Simulation summary

LAK on r2SCAN geometries run on rhombohedral (R3m) InGaZnO₄ in which 6.25% of the Zn is replaced by Ge ([Ge] = 7.7×10²⁰ cm⁻³), ordered uncharged dopants in a crystal with separate gallium and zinc layers, r2SCAN-optimized lattice of the undoped material, spin-orbit effects ignored (remark: not checked against measurements) finished: shift of the valence band edge on doping (aligned at the host's cores) = -0.067 eV, spectral weight kept by the valence band edge = 82 %, share of the valence band edge on Ge = 0.0 %, shift of the conduction band edge on doping (aligned at the host's cores) = -0.093 eV, spectral weight kept by the conduction band edge = 98 %, share of the conduction band edge on Ge = 1.3 %
r2SCAN ΔSCF run on a-InGaZnO₄ at a low density of 4.75 g/cm³, O atom (neighbours Zn at 2.01 Å (which has 4 O), Ga at 2.02 Å (3 O), In at 2.21 Å (5 O), In at 2.21 Å (4 O); 2.51 Å from the defect) at an O vacancy (charge 0; the missing O was bonded to 2 In and 1 Ga; nearest metals Ga at 1.4 Å, In at 1.7 Å, In at 2.3 Å, Ga at 3.3 Å and Zn at 3.8 Å) (remark: not checked against measurements; a learned potential made the glass) finished: core-level O 1s binding-energy shift (relative to its element's mean in the defect-free film) = -0.03 eV
ωB97M-V//ωB97X-D3(BJ) run on gaseous GeCl3Br, name: bromotrichlorogermane finished: Cl 3p share of the extra electron's orbital in the relaxed anion = 31 %, Ge 4s share of the extra electron's orbital in the relaxed anion = 30 %, Br 4p share of the extra electron's orbital in the relaxed anion = 26 %, Ge 4p share of the extra electron's orbital in the relaxed anion = 9 %, root-mean-square radius of the extra electron's orbital in the relaxed anion = 2.4 Å
rev-vdW-DF2 run on reaction Ti(CH3CH(CH3)O)4(NH3)* → Ti(CH3CH(CH3)O)4(NH2)* + H* on N/Ti-terminated TiN(100) (remark: the barrier may be too low, as DFT didn't follow the whole path) finished: N-H distance in the transition state (breaking bond) = 1.60 Å, magnitude of the transition state's imaginary frequency (rigid slab) = 806 cm-1, net Bader charge on the adsorbate in the transition state = -1.25 e, zero-point correction to the forward barrier = -0.22 eV
optB86b-vdW run on 3-layer stack of MoSi2N4 in AbBcBbA CaAbAaC AbBcBbA stacking, stacking sequence read from the bottom up, capital letters denote anions (remark: not checked against measurements) finished: calculated band gap = 1.58 eV
ωB97M-V/C-PCM//B3LYP-D4 run on the aqueous cleavage of the In-P bond of In(OH)2(H2O)-PH2 (a cluster model of InP) by water (helped by NH3), 3 further explicit waters, etchant at 1 mol/L, hydrolysis (remark: this method missed its lab check; includes the metal's uptake of water; the metal may hold too few waters) finished: Gibbs energy of the reactant complex relative to the separated reactants (25 °C) = -24.2 kJ/mol, Gibbs energy of the first transition state relative to the separated reactants (H transfer, 25 °C) = 71.2 kJ/mol, Gibbs energy of the intermediate relative to the separated reactants (with the bond whole and no new group other than water on the metal, 25 °C) = 20.1 kJ/mol, Gibbs energy of the product complex relative to the separated reactants (25 °C) = 14.4 kJ/mol
DFT-r2SCAN run on In-Ga-Zn oxide (amorphous, 5:1:6 metal atomic ratio), Zn atom (bonded to 4 O; 3.79 Å from the defect) at an O vacancy holding one H (charge -1; as H on metal; the missing O was bonded to 3 In; nearest metals In at 1.9 Å, In at 2.2 Å, In at 2.4 Å, In at 2.5 Å and Ga at 3.6 Å) (remark: not checked against measurements; a learned potential made the glass; it may ionize in a larger cell; metals trap two of the electrons, and in HSE06 such forms are almost never as stable as charge +1; includes a lasting rearrangement of the glass; without the cell's charged background, about 0.2 eV higher per unit of positive charge; with the core hole its sign may differ) finished: initial-state Zn 1s binding-energy shift (relative to its element's mean in the defect-free film) = -0.23 eV, initial-state Zn 1s binding-energy shift (relative to the same atom without the defect) = -0.22 eV
rev-vdW-DF2 run on elementary step AlH(CH₃)₂F* + RhF₅* → Al(CH₃)₂F* + RhHF₅* on Al/Rh-terminated RhAl(110) (remark: this method puts whole depositions too far uphill; a pose with a barely broken bond is lower; the surface itself rearranges) finished: reaction energy (each species adsorbed separately) = 1.30 eV
transition-state theory on r2SCAN+rVV10 run on clean W(110) surface, reaction Hf(NMe2)4 → C8H23HfN4* + H* (by C-H scission; Hf(NMe2)4 = tetrakis(dimethylamido)hafnium) at a full inhibitor layer of chlorotrimethylsilane (bound by SiMe3Cl → SiC3H9* + Cl*; 2.0 per nm²), 10 Pa gas pressure, 1.48 nm² cell (remark: not checked against measurements; a product has no bond to the surface, and might desorb; the inhibitors move aside, over an unknown barrier; with estimated vibrations) finished: log10 of the reverse rate constant in s⁻¹ (250 °C) = 9.6
HSE06 on r2SCAN+rVV10 geometries run on polar orthorhombic (Pca21) ZrO2 with Sn on 6.25% of the cation sites and uncompensated vacancies on 1.56% of the O sites, stress-free, one quasi-random Zr30Sn2O63 cell, uniform polarization reversal with the polar and spacer layers swapping roles (remark: not checked against measurements) finished: switching barrier = 42.3 meV per formula unit
HSE06-D3(BJ)//r2SCAN+rVV10 run on amorphous HfO₂ surface bearing 6.7 OH groups per nm², reaction [C4H12NSi]* + Ru(tmm)(CO)3 → [C4H12NSi]Ru(tmm)(CO)2* + CO (Ru(tmm)(CO)3 = tricarbonyl(trimethylenemethane)ruthenium) at a full inhibitor layer of bis(dimethylamino)dimethylsilane (bound by SiMe2(NMe2)2 + H* → SiC4H12N* + C2H7N; 1.7 per nm²), less one molecule per cell,, 1.19 nm² of surface per supercell (remark: not checked against measurements; an unconfirmed saddle; one patch of a glass that a learned potential made) finished: transition-state energy (relative to the separated reactants) = 1.59 eV, activation barrier (from the adsorbed state) = 2.65 eV
RPBE//rev-vdW-DF2 run on an adlayer of NO on Si-terminated tetragonal MoSi2(112), 1.24 nm² cell (remark: not checked against measurements; the surface itself rearranges; at best metastable in rev-vdW-DF2) finished: mean adsorption energy per adsorbate (negative if bound) (6.5 per nm²) = -1.77 eV
RPBE//r2SCAN+rVV10 run on Cl-terminated Si(001)-(2×1) under −1.5% in-plane strain, reaction GeH4(g) + Cl* → H* + GeH3Cl(g) (exchange with a surface group; the two bonds swap partners) at a surface Si atom, slab model with a 2.29 nm² lateral cell (remark: not checked against measurements; includes a rearrangement after desorption) finished: desorption energy of the gaseous product = -1.14 eV
PBE0-D3(BJ)//ωB97X-D3(BJ) run on the gas-phase ion-pair formation e⁻ + In(allyl)Me → InMe⁺ + allyl⁻ + e⁻ (remark: not checked against measurements) finished: thermochemical threshold energy at 0 K = 7.43 eV
CCSD(T)//ωB97X-D3(BJ) run on gaseous Ru(PH3), name: (phosphine)ruthenium (remark: not checked against measurements; a species has a lower, rearranged form) finished: vertical ionization energy = 6.49 eV, adiabatic ionization energy = 6.30 eV, vertical electron affinity = 0.65 eV
ωB97M-V//ωB97X-D3(BJ) run on gaseous Nb(SH)2⁻, quintet, anion of: bis(sulfanyl)niobium (remark: the singlet is spin-contaminated, so the true gap may differ much; a ground state's spin is unsure) finished: electronic energy of the singlet relative to the quintet = 0.37 eV
RPBE//rev-vdW-DF2 run on RuO3(OH) adsorbed on Ru(0001) (remark: the same calculation in rev-vdW-DF2 missed its lab check; some starts fell apart, so it may be short-lived) finished: formation energy (against Ru(s), H2O(g) and H2(g)) = 2.67 eV
PBEsol on rescaled r2SCAN geometries run on NbAs (space group I41md), free-standing 1.18 nm thick (001) film, 8 atomic layers, unlike faces with the top one Nb-terminated, with 8.3 N atoms/nm² adsorbed in an ordered layer on the top face (remark: this method missed its lab check on elements' work functions) finished: work function (mean of the top and bottom faces) = 5.86 eV
LAK on r2SCAN geometries run on amorphous In-Ga oxide (In:Ga = 3:1), Ga atom (neighbours O at 1.81, 1.83 and 1.89 Å; nearest metal In at 2.97 Å; 1.86 Å from the defect) with the most spin in its sphere at an O vacancy (charge +1; the missing O was bonded to 3 In and 1 Ga; nearest metals Ga at 1.9 Å, In at 2.1 Å, In at 2.4 Å, In at 2.5 Å and In at 3.7 Å) (remark: not checked against measurements; a learned potential made the glass; the isotropic part lacks core polarization; this form is never the stable one in HSE06) finished: isotropic ⁶⁹Ga hyperfine coupling = 1025 MHz, principal ⁶⁹Ga hyperfine value (smallest in size) = 966 MHz, principal ⁶⁹Ga hyperfine value (middle in size) = 969 MHz, principal ⁶⁹Ga hyperfine value (largest in size) = 1139 MHz
transition-state theory on r2SCAN+rVV10 run on lone Fe ad-atom on Ag(111) (remark: this method missed its lab check on barriers) finished: rate per path of hopping in the easiest direction (25 °C) = 7.8e+10 s⁻¹
r2SCAN+rVV10 run on wurtzite-phase GaN (0001) layer between two grounded Hf-terminated HfN (111) contacts, 8 cation planes thick, rock-salt HfN strained to fit the film, single domain, planes counted from the interface that the polarization points away from (remark: not checked against measurements; an interface reacted) finished: density of states at the Fermi level in cation plane 7 = 0.056 per eV per cation, density of states at the Fermi level in cation plane 8 = 0.15 per eV per cation
r2SCAN+rVV10 with HSE06 band edges run on rhombohedral Sb2Te3 (space group R-3m), interstitial Na, in the growth that favours it most, with chemical potentials relative to the elements of -1.68 eV for Na (remark: an unsure finite-size correction; a lower state may be missing; not checked against measurements) finished: formation energy with Fermi level at valence band top (charge +1) = 0.56 eV, formation energy with Fermi level in mid gap = 0.78 eV
scalar-relativistic PBE0 run on single gas-phase pair of neutral P and Ni atoms, lowest-energy electronic solution found, vs. two non-interacting atoms (remark: not checked against measurements) finished: interaction energy (1.1 Å apart) = 31.41 eV, interaction energy (1.2 Å apart) = 18.90 eV, interaction energy (1.3 Å apart) = 10.99 eV, interaction energy (1.4 Å apart) = 5.877 eV, interaction energy (1.5 Å apart) = 2.498 eV, interaction energy (1.6 Å apart) = 0.379 eV
HSE06 on r2SCAN geometries run on In-Ga-Zn oxide (amorphous, 4:2:3 metal atomic ratio), Ga atom (bonded to 6 O; to 5 O without the defect; 3.86 Å from the defect) at interstitial H (charge -1; as H on metal; nearest metals Zn at 1.6 Å, Zn at 2.0 Å, Ga at 2.5 Å, In at 3.2 Å and In at 3.2 Å) (remark: such values missed their lab check; a learned potential made the glass; usually not the lowest form at this charge) finished: quadrupole coupling C_Q of ⁷¹Ga = 20.8 MHz
r2SCAN+rVV10 run on Ge(110) surface with each topmost Ge atom bonded to one H atom, etch step (*Ge)(*GeH)2GeH + HF(g) + H2O(g) → (*Ge)(*GeH)GeHF + *GeH2 + H2O(g) (HF breaking the Ge-Ge chain bond, with H2O as the proton's relay), simulation box with 1.36 nm² in-plane area finished: length of the new Ge-F bond in the product = 1.78 Å, length of the new Ge-H bond in the product = 1.53 Å
transition-state theory on HSE06-D3(BJ)//r2SCAN+rVV10 run on amorphous Al2O3 with 7.2 OH per nm², reaction O-H* + Ru(tmm)(CO)3 → O-Ru(CO)3(tmm·H)* (Ru(tmm)(CO)3 = tricarbonyl(trimethylenemethane)ruthenium) at a full inhibitor layer of (dimethylamino)trimethylsilane (bound by SiMe3(NMe2) + H* → SiC3H9* + C2H7N; 2.7 per nm²), less one molecule per cell,, 1.11 nm² cell, gas at 10 Pa (remark: not checked against measurements; one patch of a glass that a learned potential made; the product can fall back, so it assumes a further step that takes 1 s; the slab has a lower form; with estimated vibrations) finished: log10 of the net rate per site in s⁻¹, ignoring competing reactions (150 °C) = -9.8, log10 of the net rate per site in s⁻¹, ignoring competing reactions (250 °C) = -10.6, log10 of the net rate per site in s⁻¹, ignoring competing reactions (350 °C) = -11.1
DFT (LDA) run on ZrO₂:Gd (Pca2₁, 6.25% cation-site substitution, 1.56% of O sites vacant for charge balance), Zr₃₀Gd₂O₆₃ SQS (one configuration), (111) film strained biaxially by +2%, collective polarization reversal with role reversal of polar and spacer layers (remark: the same calculation in r2SCAN+rVV10 missed its lab check; real films switch at far lower fields) finished: intrinsic coercive field from the path's steepest slope (forward) = 4.7 MV/cm, intrinsic coercive field from the path's steepest slope (backward) = 4.0 MV/cm
DFT-r2SCAN run on NiAl (space group Pm-3m), under a constant hydrostatic tension of 2 GPa, in tension along [111], other stresses relaxed, stress and strain counted from the hydrostatic state (remark: past the first instability in r2SCAN) finished: transverse strain (perpendicular to the load and to [1-10], at 27.5% tensile strain) = -5.1 %, transverse strain (perpendicular to the load and to [1-10], at 30% tensile strain) = -5.6 %
DFT-HSE06 run on the (312) twin boundary in rutile SnO2 (remark: not checked against measurements; a lower structure may exist; may depend on the cell's size) finished: work of separation = 1.69 J/m²
CCSD(T)//ωB97X-D3(BJ) run on electron-impact cracking of SF₃Cl gas to SF₂Cl⁺ + F + 2e⁻ (remark: not checked against measurements) finished: thermochemical threshold energy at 0 K = 11.82 eV
DFT (LDA) run on Hf₀.₅Zr₀.₅O₂, polar orthorhombic phase (Pca21), stress-free, Hf₁₆Zr₁₆O₆₄ SQS supercell, one configuration (remark: not checked against measurements) finished: mean optical permittivity = 5.33
detailed balance with unit sticking on RPBE//rev-vdW-DF2 run on CH3NH2 adsorbed on Co/Si-terminated CoSi2(110) (remark: the same calculation in rev-vdW-DF2 missed its lab check on binding energies) finished: log10 of the desorption rate constant in s⁻¹ (200 °C) = 10.8, log10 of the desorption rate constant in s⁻¹ (300 °C) = 11.8, log10 of the desorption rate constant in s⁻¹ (400 °C) = 12.5